DFT results

r2SCAN+rVV10 with HSE06 band edges predicts that the point defect H_i in monoclinic Cu2ZrTe3 (No. 12) (in the growth environment that most promotes this defect) has an energy of formation for net charge +1 with the electron chemical potential at the VBM of 1.64 eV, an energy of formation for net charge 0 with the electron chemical potential at the VBM of 1.58 eV and an energy of formation for net charge -1 with the electron chemical potential at the VBM of 1.65 eV.
r2SCAN with HSE06 band edges predicts that the point defect Co_Al in orthorhombic Ca3AlP3 (No. 62) (in the growth environment that most promotes this defect) has an energy of formation for net charge +2 with the electron chemical potential at the VBM of 0.96 eV, an energy of formation for net charge +1 with the electron chemical potential at the VBM of 0.99 eV, an energy of formation for net charge 0 with the electron chemical potential at the VBM of 1.18 eV, an energy of formation for net charge -1 with the electron chemical potential at the VBM of 1.75 eV and an energy of formation for net charge -2 with the electron chemical potential at the VBM of 3.25 eV.
r2SCAN+rVV10 predicts that a self-localized hole in monoclinic Cu2Al2Te3S (No. 5) (remark: no self-trapped carrier was found) has an energy gain upon self-trapping of 0.00 eV.
r²SCAN predicts that a chemically disordered alloy of SrHfxSn1−xO3 (x = 0.625) (No. 140) (remark: The cell didn't keep the structure that is given, since the atoms of one kind of site moved 0.32 Å together, so its values are those of a distorted form) has an E_f of -3.2 eV per atom.